Simulation summary

monoclinic Bi₃O₉SbTi (No. 4) by DFT-r2SCAN (remark: without LO-TO splitting) => highest phonon wavenumber at q = 0 (without LO–TO splitting) 838 cm^-1